PBE gives Cs$_{2}$LiNdF$_{6}$ in Fm$\bar{3}$m a mean atomic volume of 18.8 Å^3/atom.
r2SCAN gives cerium phosphate in I4$_{1}$/a (remark: the magnetic order is undecided) a net magnetization of 0.17 Bohr magnetons per atom.